With DFT-PBE, we obtain for germanium on the indium site (Ge_In) in AlAsInSb (P3m1) (1 in 9) a calculated highest occupied to lowest unoccupied eigenvalue gap of 0.000 eV.